Calculated properties

1. 4H-silicon carbide in P6₃mc, nearest-neighbor Ga_{Si}–Si_{C} pair, ground-state structure at each charge state q: DD-r2SCAN (remark: not checked against measurements) relaxation volume in charge state 0 18.1 Å3, biaxial strain coefficient of the formation energy, (001) plane, tensile strain positive, charge state q = 0 -438 meV/%, strain derivative of the defect formation energy for uniaxial stress along [100] (tensile strain positive), charge state 0, minimum over defect orientations -237 meV/%, highest slope of formation energy vs. tensile strain among defect orientations, uniaxial stress along [100], charge 0 -144 meV/%
2. ruthenium in P6₃/mmc, interstitial S (Sᵢ) diffusion, highest TS for 2D diffusion in the (001) plane, S coordination: 7 Ru: r2SCAN (remark: rough, from a coarse k-mesh) relaxation volume 19.9 Å3